At the r²SCAN-D4//ωB97X-D3(BJ) level, the gas-phase dissociative ionization e⁻ + SnH3(tBu) → SnH3⁺ + tBu + 2 e⁻ (remark: not checked against measurements) shows a 0 K thermochemical limit for the reaction of 9.91 eV.